Simulation summary

r2SCAN+SOC gives a Sn-for-Bi substitution in Pt5GaBi (space group P4/mmm, no. 123) (1 in every 4 substituted) (remark: doubtful: it includes the strain energy of another functional's geometry) a substitution energy of -1.26 eV.